- TiN/HfO2 (2.1 nm)/SiO2 (0.5 nm) stack with 1 Ta in the cap plane, 3 N in the O plane and 4 Hf in the contact plane: PBEsol interface line-up with HSE06 oxide band edges effective WF 4.40 eV
- TiC metal gate on 2.1 nm HfO2 over a 0.5 nm SiO2 interfacial layer (3 O-plane and 4 contact-plane sites vacant, 3 N and 1 O incorporated in the second plane): PBEsol interface line-up with HSE06 oxide band edges effective WF 4.01 eV
- 2.2 nm HfO2 film on 0.4 nm SiO2 with a top electrode of WC, 1 N in the oxygen atomic layer and 3 Pt in the contact layer: PBEsol interface line-up with HSE06 oxide band edges effective WF 4.90 eV
- HfN–HfO2–SiO2 heterostructure with 2.1 nm of HfO2, 0.5 nm of SiO2 and an oxygen plane hosting 3 C: PBEsol interface line-up with HSE06 oxide band edges effective WF 4.44 eV